First-principles data

At the r2SCAN ΔSCF on r2SCAN+rVV10 geometries level, a surface W atom (bonded to 10 W, and to Cl of the adsorbate; level with the adsorbate-free surface's top heavy atom; one of 7 alike) beside reacted SiCl4 (split into ClSi (on W) and 3 × Cl (on W)) on uncovered (110) face of tungsten (coverage 0.88 per nm²) (remark: its lab check passed, but had no case like this; other products may be lower) shows a W 4f7/2 core-level binding energy (CLBE, Fermi-level reference, aligned to one measured peak) of 31.26 eV, a W 4f7/2 chemical shift referenced to the substrate's own W 4f7/2 line of -0.14 eV, a W 4f7/2 XPS shift due to initial-state effects, measured from the substrate's own peak of 0.04 eV and a final-state component of the W 4f7/2 CLS (referenced to the substrate line) of -0.18 eV.